Simulation summary

At the HSE06 level, a neutral In-on-Sc antisite (site 1 of 2) in Y3Sc2In2N7 in R3m (42-atom cell) shows a theoretical max. energy gap near E_F of 2.280 eV and a theoretical energy separation between the highest filled and lowest empty states of 2.280 eV.